First-principles data

r2SCAN run on sulfur substituting for silicon at the (211) twin boundary in C11b MoSi2, Si-site substitution at the loosest site, GB area per solute 0.85 nm² (remark: not checked against measurements) finished: segregation energy from a substitutional site in bulk MoSi2 (negative if bound) = -0.89 eV